First-principles data

Task: estimate the BLYP result for TiRuNiAl (#216).
Answer: density of states within about 0.4 eV of the Fermi energy 0.705 states/eV per atom

Task: estimate the TM result for a two-dimensional (2D) nanosheet of WMoS$_2$Te$_2$ (#6) (3-layer stack) (remark: doubtful).
Answer: ionization energy 4.9 eV

Task: estimate the r2SCAN+rVV10 result for Li substituting for Cu (site 2 of 5) in NiAg2Cu5 (R3m) (5% Li) (remark: doubtful).
Answer: total magnetization of the cell 1.871 Bohr magnetons

Task: estimate the DFT (r2SCAN) result for a neutral hafnium vacancy (next to 3 N) in Hf$_8$Ga$_2$C$_3$N$_3$ (#164) (48 atoms per supercell).
Answer: mean radial shift ⟨Δr⟩ of the defect's first neighbours (negative if inward) 0.110 Å and greatest distance moved by any host atom 0.466 Å

Q: What does DFT (r2SCAN) give for arsenic incorporated on the tellurium sublattice in Cu$_2$InGaSe$_2$Te$_2$ (#5) (with 12.5% arsenic)?
A: The computed largest energy gap near the Fermi level is 0.349 eV and the computed energy gap between occupied and unoccupied states is 0.000 eV.

Task: estimate the DFT (r2SCAN) result for Ca$_4$PtAu (#123).
Answer: volume 29 Å^3/atom

Task: estimate the DFT (r2SCAN) result for the (010) surface of In$_3$AsS$_2$ (#71) (11.1-Å-thick slab).
Answer: average nearest-neighbor distance 2.707 Å, film thickness measured between the outermost atomic centers 9.232 Å and shortest interatomic contact 2.650 Å

Q: What does PBE0 give for tellurium incorporated on the bromine sublattice in HfCl$_2$Br$_2$ (#13) (on 1 of 12 sublattice sites)?
A: The computed energy gap between occupied and unoccupied states is 2.093 eV, the total magnetization of the cell is 1 Bohr magnetons and the maximum atom-resolved spin moment is 0.517 Bohr magnetons.

Q: What does hybrid DFT (HSE06) give for LaRh$_2$Si$_2$ (#69)?
A: The computed bandgap is 0.0 eV.

Q: What does PBEsol+DMFT give for the (110) surface of Rh$_4$Co (#87) (12.5-Å-thick slab)?
A: The largest screened d-shell local moment in the paramagnetic phase is 1.250 Bohr magnetons, the highest instantaneous on-site magnetic moment of the d electrons is 1.830 Bohr magnetons and the quasiparticle mass enhancement is 1.863.

Q: What does DFT (PBEsol) give for the (100) surface of EuGa$_4$ (#139) (8.6-Å-thick slab)?
A: The density of states within about 0.2 eV of the Fermi energy is 1.021 states/eV per atom, the near-E$_F$ spin polarization is 59.78 % and the maximum atom-resolved spin moment is 6.824 Bohr magnetons.

Task: estimate the DFT (LDA) result for tin incorporated on the antimony sublattice (site 2 of 5) in In$_2$Ga$_4$PSb$_5$ (#156) (with 20% tin).
Answer: computed energy gap between occupied and unoccupied states 0.000 eV